First-principles data

Task: estimate the r2SCAN result for S on O's site next to Ti on Hf's site in monoclinic HfO2 in P21/c (charge 0, on the O site with 4 Hf at 2.14 to 2.25 Å) (remark: such values missed their lab check).
Answer: initial-state O 1s binding-energy shift from the perfect crystal (one atom 2.1 Å from the defect's centre) 0.31 eV, initial-state O 1s binding-energy shift from the perfect crystal (one atom 2.4 Å from the defect's centre, the lower in value of 2 sorts there) -0.32 eV, initial-state O 1s binding-energy shift from the perfect crystal (one atom 2.4 Å from the defect's centre, the higher in value of 2 sorts there) 0.71 eV, initial-state O 1s binding-energy shift from the perfect crystal (one atom 2.5 Å from the defect's centre) -0.67 eV, initial-state O 1s binding-energy shift from the perfect crystal (one atom 2.6 Å from the defect's centre) 0.17 eV and initial-state O 1s binding-energy shift from the perfect crystal (one atom 3.0 Å from the defect's centre) 0.58 eV

Q: What does r2SCAN on r2SCAN+rVV10 geometries give for intact adsorbed Zr(NEtMe)4 on α-cristobalite SiO2(101) with 2.4 OSiMe3 and 2.4 OH per nm² (coverage 0.61 per nm²) (remark: one of several forms of this termination)?
A: The shift of the vacuum level by the adsorbate (relative to the adsorbate-free surface) is 0.09 eV.